Calculated properties

6-cation-layer free-standing (100) slab of α-PbO₂-structured TiO₂ (Pbcn), clean slab, indexed to a 4.5 × 5.5 × 4.9 Å bulk cell / r²SCAN+rVV10 (remark: not checked against measurements) / tensile (+) or compressive (−) surface stress along the cell's 4.88 Å axis -5.84 N/m / τ_⊥ (surface stress normal to the 4.88 Å cell edge, tension positive) -1.29 N/m / shear surface stress along the 4.88 Å cell edge (absolute value) 0.00 N/m